DFT results

amorphous HfO2 with 6.7 OH per nm², reaction [C2H5O]* + Hf(NMe2)4 → NMe2* + [C2H5O]Hf(NMe2)3 (Hf(NMe2)4 = tetrakis(dimethylamido)hafnium) at a full inhibitor layer of ethanol (bound by EtOH + OH* → C2H5O* + H2O; 5.9 per nm²), less one molecule per cell,, 1.19 nm² cell | r2SCAN+rVV10 (remark: an unconfirmed saddle; one patch of a glass that a learned potential made) | partial charge of the reacting O atom at the transition state from Bader analysis: -1.25 e | partial charge of the reacting N atom at the transition state from Bader analysis: -1.28 e
Cu2O(100) with 5.6 bridging OH per 100 Å² (model for the native oxide on copper), reaction O-H* + MoCl5 → O-MoCl4* + HCl at a full inhibitor layer of (dimethylamino)trimethylsilane (bound by SiMe3(NMe2) + H* → SiC3H9* + C2H7N; 2.8 per nm²), less one molecule per cell,, slab cell with a surface area of 1.43 nm² | r2SCAN+rVV10 | partial charge of the reacting O atom at the transition state from Bader analysis: -1.08 e | partial charge of the reacting H atom at the transition state from Bader analysis: 0.40 e | partial charge of the reacting Mo atom at the transition state from Bader analysis: 1.97 e | partial charge of the reacting Cl atom at the transition state from Bader analysis: -0.37 e
amorphous SiO2 with 4.1 OH per nm², reaction O-H* + Ru(EtCp)2 → O-Ru(EtCp)* + EtCpH (Ru(EtCp)2 = bis(ethylcyclopentadienyl)ruthenium) at a full inhibitor layer of (3-aminopropyl)triethoxysilane (bound by APTES + H* → SiC7H18NO2* + C2H6O; 1.4 per nm²), 1.45 nm² cell | r2SCAN+rVV10 (remark: an unconfirmed saddle; one patch of a glass that a learned potential made; the slab has a lower form) | partial charge of the reacting O atom at the transition state from Bader analysis: -1.54 e | partial charge of the reacting H atom at the transition state from Bader analysis: 0.26 e | partial charge of the reacting Ru atom at the transition state from Bader analysis: 0.79 e | partial charge of the reacting C atom at the transition state from Bader analysis: -0.14 e
a-Si3N4 with 4.3 NH2/nm² and 4.3 NH/nm², reaction [C4H10O3Si]H* + Hf(NMe2)4 → [C4H10O3Si]Hf(NMe2)3* + HNMe2 (Hf(NMe2)4 = tetrakis(dimethylamido)hafnium) at a full inhibitor layer of butyltrihydroxysilane (bound by Si(nBu)(OH)3 + NH2* → SiC4H11O3* + NH3; 3.4 per nm²), slab cell with a surface area of 1.16 nm² | r2SCAN+rVV10 (remark: one patch of a glass that a learned potential made; the slab has a lower form) | partial charge of the reacting O atom at the transition state from Bader analysis: -1.53 e | partial charge of the reacting H atom at the transition state from Bader analysis: 0.56 e | partial charge of the reacting Hf atom at the transition state from Bader analysis: 2.42 e | partial charge of the reacting N atom at the transition state from Bader analysis: -1.25 e
a-Al2O3 with a surface OH coverage of 7.2 per nm², reaction Mo(CO)6 → Mo(CO)5* + CO at a full inhibitor layer of benzotriazole (bound by benzotriazole + OH* → C6H4N3* + H2O; 3.6 per nm²), less one molecule per cell,, slab cell with a surface area of 1.11 nm² | r2SCAN+rVV10 (remark: one patch of a glass that a learned potential made; the slab has a lower form) | partial charge of the reacting O atom at the transition state from Bader analysis: -1.40 e | partial charge of the reacting Mo atom at the transition state from Bader analysis: 1.41 e | partial charge of the reacting C atom at the transition state from Bader analysis: 1.19 e
pristine TiN(100), reaction [C4H9O3P]H* + MoO2Cl2 → [C4H9O3P]MoO2Cl* + HCl at a full inhibitor layer of butylphosphonic acid (bound by BuPO3H2 → PC4H10O3* + ½ H2; 5.6 per nm²), less one molecule per cell,, slab cell with a surface area of 1.78 nm² | r2SCAN+rVV10 | partial charge of the reacting O atom at the transition state from Bader analysis: -1.44 e | partial charge of the reacting H atom at the transition state from Bader analysis: 0.43 e | partial charge of the reacting Mo atom at the transition state from Bader analysis: 2.28 e | partial charge of the reacting Cl atom at the transition state from Bader analysis: -0.45 e
a-TiO2 with a surface OH coverage of 4.1 per nm², reaction O-H* + MoO2Cl2 → O-MoO2Cl* + HCl at a full inhibitor layer of bis(dimethylamino)dimethylsilane (bound by SiMe2(NMe2)2 + H* → SiC4H12N* + C2H7N; 2.0 per nm²), slab cell with a surface area of 1.46 nm² | r2SCAN+rVV10 (remark: one patch of a glass that a learned potential made) | partial charge of the reacting O atom at the transition state from Bader analysis: -1.13 e | partial charge of the reacting H atom at the transition state from Bader analysis: 0.49 e | partial charge of the reacting Mo atom at the transition state from Bader analysis: 2.59 e | partial charge of the reacting Cl atom at the transition state from Bader analysis: -0.52 e
amorphous Ta2O5 with 4.7 OH per nm², reaction Ru(tmm)(CO)3 → Ru(tmm)(CO)2* + CO (Ru(tmm)(CO)3 = tricarbonyl(trimethylenemethane)ruthenium) at a full inhibitor layer of acetic acid (bound by AcOH + OH* → C2H3O2* + H2O; 3.9 per nm²), 1.27 nm² cell | r2SCAN+rVV10 (remark: an unconfirmed saddle; one patch of a glass that a learned potential made; the reference layer relaxed to a lower form; the slab has a lower form) | partial charge of the reacting O atom at the transition state from Bader analysis: -1.21 e | partial charge of the reacting Ru atom at the transition state from Bader analysis: 0.87 e | partial charge of the reacting C atom at the transition state from Bader analysis: 1.18 e